Task: estimate the r2SCAN with HSE06 band edges result for a Si_Ga center in Ga3AlN4 [Cm, No. 8] (site 2a at 0 0 0) (remark: further charges may be stable).
Answer: transition level above valence band (+1/0) 3.69 eV and transition level below conduction band (+1/0) 0.04 eV

Task: estimate the HSE06 hybrid DFT result for a V_B center in BaB2Se6 [Cmce, No. 64].
Answer: transition level above valence band (+1/-1) 0.76 eV and transition level below conduction band (+1/-1) 1.96 eV